Calculations on the (20-3) surface of SbI [C2/m] with r²SCAN+rVV10 yield a surface energy of 0.18 J m⁻².

Calculations on a L21 Co2GaNb(110) slab with r2SCAN meta-GGA yield a surface energy of 2.48 J m⁻².

With r2SCAN meta-GGA, we obtain for a Fe3Pd13(001) slab [Amm2] a surface energy of 1.76 J m⁻².

Calculations on a C2In2NbTi3(0001) slab [P3m1] with r2SCAN meta-GGA yield a surface energy of 1.85 J m⁻².

Calculations on a CaF2-type platinum dialuminide(111) slab with r2SCAN meta-GGA yield a surface energy of 1.29 J m⁻².

With r2SCAN meta-GGA, we obtain for an Ag3FO4Se(110) slab [P-43m] a surface energy of 0.36 J m⁻².

Calculations on a BiTi3(110) slab [Cmcm] with r2SCAN meta-GGA yield a surface energy of 0.93 J m⁻².

With r2SCAN meta-GGA, we obtain for a half-Heusler MnPtSn(331) slab a surface energy of 1.18 J m⁻².

With r²SCAN+rVV10, we obtain for the (010) surface of PbSnS2 [Pmc21] a surface energy of 0.44 J m⁻².

Calculations on a dizirconium silicide(110) slab [I4/mcm] with r2SCAN meta-GGA yield a surface energy of 2.32 J m⁻².

Calculations on a Ba2O7Sb2(100) slab [Imma] with r2SCAN meta-GGA yield a surface energy of 1.55 J m⁻².

With r²SCAN+rVV10, we obtain for a CdCsDySe3(110) slab [Cmcm] a surface energy of 0.54 J m⁻².

Calculations on an Ir2LaO6(2-1-12) slab [P-31m] with r2SCAN meta-GGA yield a surface energy of 1.21 J m⁻².

Calculations on a chalcopyrite copper aluminum ditelluride(102) slab with r²SCAN+rVV10 yield a surface energy of 0.57 J m⁻².

Calculations on a Si3Y2Zn(011) slab [Fddd] with r2SCAN meta-GGA yield a surface energy of 0.94 J m⁻².

Calculations on a Bi2O6Sr(0001) slab [P-31m] with r2SCAN meta-GGA (remark: perhaps lowered by a distortion) yield a surface energy of 1.48 J m⁻².

With r2SCAN meta-GGA, we obtain for an AgAlSeTe(101) slab [I2_12_12_1] a surface energy of 0.38 J m⁻².

With r²SCAN+rVV10, we obtain for a CuScSe2(103) slab [I-42d] (remark: perhaps lowered by a distortion) a surface energy of 0.55 J m⁻².

Calculations on the (10-12) surface of Sr3SbBO3 [P63/mmc] with r2SCAN meta-GGA yield a surface energy of 0.87 J m⁻².

Calculations on a PdSc2(111) slab [Fd-3m] with r2SCAN meta-GGA yield a surface energy of 1.37 J m⁻².

Calculations on a Heusler AlAu2Sc(331) slab with DFT-LDA yield a surface energy of 1.36 J m⁻².

Calculations on the (010) surface of Ag4HgGe2S7 [Cc] with r2SCAN meta-GGA (remark: perhaps lowered by a distortion) yield a surface energy of 0.37 J m⁻².

With r2SCAN meta-GGA, we obtain for a MnOs(211) slab [Pm-3m] a surface energy of 3.04 J m⁻².

With r2SCAN meta-GGA, we obtain for a full-Heusler MnRh2Sn(331) slab a surface energy of 1.71 J m⁻².

With r²SCAN+rVV10, we obtain for a BiIn2Se(101) slab [I4_1/amd] (remark: perhaps lowered by a distortion) a surface energy of 0.52 J m⁻².

Calculations on an iron antimonate(110) slab [I4_1md] with r2SCAN meta-GGA yield a surface energy of 1.26 J m⁻².

Calculations on an As2Ca2Cd(011) slab [Cmc2_1] with r²SCAN+rVV10 (remark: may be polar) yield a surface energy of 0.93 J m⁻².

Calculations on the (001) surface of anti-Ruddlesden–Popper Ba4As2O [I4/mmm] with r²SCAN+rVV10 yield a surface energy of 0.51 J m⁻².

Calculations on the (110) surface of TaCu3 [P4/mmm] with r2SCAN meta-GGA yield a surface energy of 2.06 J m⁻².

Calculations on the (331) surface of Dy4NiAl [F-43m] (no spin) with r2SCAN meta-GGA yield a surface energy of 1.26 J m⁻².

With r²SCAN+rVV10, we obtain for an AsInSZn(01-18) slab [R3m] a surface energy of 0.57 J m⁻².

With r2SCAN meta-GGA, we obtain for a Mn4Sn7Tm4(100) slab [I4/mmm] a surface energy of 0.98 J m⁻².